Simulation summary

We ran r²SCAN + spin-orbit coupling on Cs2AgAuCl6 [Fm-3m] (r2SCAN structure) (remark: without dispersion, so weakly bound layers or chains may lie too far apart) and found that its ρ₀λ figure of merit in the constant-mean-free-path approximation is 37.9 ×10⁻¹⁶ Ω m². When an O atom (bonded to 2 In, 1 Ga and 1 Zn at 1.83 to 2.27 Å) in amorphous oxide with a metal composition of In:Ga:Zn = 2:1:1 (no defects, quench #3) is calculated with HSE06 on r²SCAN geometries (remark: such values missed their lab check; a learned potential made the glass), the ¹⁷O NMR quadrupolar coupling parameter C_Q is 2.31 MHz. We ran r²SCAN-D4/SMD//B3LYP-D4 on aqueous Si–O bond cleavage by H2O, assisted by NH₃, in the low-k organosilicate model cluster Si(CH₃)₃-OSiH₃ (plus 3 explicit H2O, etchant conc. 1 M, proceeding associatively on a path other than the lowest found) (remark: this method missed its lab check) and found that its Δ‡G at 25 °C (greatest increase from the reactants or any preceding local minimum) is 91.6 kJ mol⁻¹. We ran DFT-r2SCAN on a suspended (100)-oriented film, 0.46 nm in thickness, of zirconium nitride (ZrN) [Fm3̄m, no. 225] (2 ML thick) and found that its density of states at the Fermi level is 0.490 states/(eV atom). When 1/2[110](001) slip in CSi [F4̄3m, no. 216] (glide plane in the 1.09 Å interlayer gap) is calculated with LDA on r²SCAN geometries (remark: not checked against measurements), the unstable SFE with out-of-plane relaxation only is 7062 mJ/m². When an O atom (bonded to 2 In and 1 Ga; 3.95 Å from the defect) at an O vacancy holding one H (charge +1; as H on metal; the missing O was bonded to 2 In and 1 Ga; nearest metals In at 1.8 Å, In at 2.0 Å, Ga at 2.8 Å, In at 3.6 Å and Ga at 3.7 Å) in a-InGaO (In:Ga = 1:1) is calculated with HSE06 on r²SCAN geometries (remark: such values missed their lab check; a learned potential made the glass; includes a lasting rearrangement of the glass), the ¹⁷O NMR quadrupolar coupling parameter C_Q is 6.03 MHz. We ran r²SCAN + a Boltzmann size-effect model on half-Heusler MgPtSb [F4̄3m, no. 216] (single-crystalline, (111) top surface, I ∥ [101̄], specularity parameter p = 0 at all surfaces) (remark: not checked against measurements; its bulk resistivity comes from a calculation that missed its lab check) and found that its square-wire resistivity at 295 K and 5 nm linewidth is 36.6 μΩ·cm, its square-wire resistivity at 295 K and 10 nm linewidth is 23.7 μΩ·cm and its square-wire resistivity at 295 K and 20 nm linewidth is 17.3 μΩ·cm. We ran HSE06-D3(BJ)//r²SCAN+rVV10 on the etch step (*Ge)Ge(OH)3 + H2O(g) → *GeH + Ge(OH)4(g) (H2O breaking the last Ge-Ge back bond; once the site has reacted with 2 H2O) on Si0.5Ge0.5(100)-(2×1), with one H on each dimer atom (1.22 nm² cell) (remark: r2SCAN+rVV10 missed its lab check on barriers; one random arrangement of the alloy) and found that its forward activation barrier starting from the adsorbed reactant is 1.65 eV, its relative energy of the transition state, with the separated reactants as zero is 1.21 eV and its Ea,rev (from the adsorbed products) is 1.38 eV. When polar orthorhombic (Pca21) HfO2 with Se on 6.25% of the anion sites (mechanically free, Hf₃₂O₆₀Se₄ cell, homogeneous polarization reversal along the pathway through the tetragonal polymorph) is calculated with HSE06 on r²SCAN+rVV10 geometries (remark: the tetragonal structure is no minimum here, so the path may pass by others), the calculated E_gap (at the transition state) is 3.35 eV. We ran DFT-PBEsol on a random distribution of Si on the Rh sublattice of Rh [Fm3̄m, no. 225] (concentration of 2.9 per 100 host sites) and found that its typical dNN(Si–Si) is 4.17 angstrom, its typical dNN(Si→Rh) is 2.60 angstrom and its typical dNN(Rh–Rh) is 2.65 angstrom. When F adatom on clean Mo(110) (surface coverage 0.89 /nm²) is calculated with RPBE (remark: the same calculation in r2SCAN+rVV10 missed its lab check), the adsorption energy E_ads (negative = exothermic) is -4.66 eV and the Ead referenced to 0.5 F₂ is -3.67 eV. When the gas-phase dissociative ionization e⁻ + HfCp(OH) → HfCp + OH⁺ + 2 e⁻ is calculated with B2GP-PLYP-D3(BJ)//ωB97X-D3(BJ) (remark: not checked against measurements; spin-contaminated), the reaction threshold energy from thermochemistry at 0 K is 18.72 eV.